DFT results

With DD-r²SCAN, we obtain for O on C's site next to interstitial O in 4H-SiC (space group P63mc) (in its lowest form at each charge) (remark: not checked against measurements) a minimum principal component of the elastic dipole tensor for q = 0 (positive = expansive) of 6.8 eV, a middle principal value of the elastic dipole tensor P_ij at q = 0 (positive = expands the crystal) of 10.3 eV and an elastic dipole tensor, max. principal value (q = 0, > 0 for expansion) of 26.0 eV. With DFT (PBEsol), we obtain for Ca and Ta co-doped wurtzite AlN (8.33% and 4.17% of cation sites, respectively) (0 GPa, Al₄₂Ca₄Ta₂N₄₈ quasirandom supercell, single configuration) a stiffened longitudinal acoustic velocity along c of 9.21 km s⁻¹.